| crystal | symmetry | case | theory | result |
|---|---|---|---|---|
| cubic Cl8MnNa6 | #225 | - | PBEsol | calculated largest gap near EF 2.851 eV; calculated E_gap (HOMO-LUMO) 2.851 eV |
| trigonal C2SiTi | #156 | N_C (next to 1 Si and 3 Ti), at a (0001) biaxial strain of -1.5% (ordered structure's axes), site fraction 1/16 | PBEsol | substitutional energy -2.8 eV |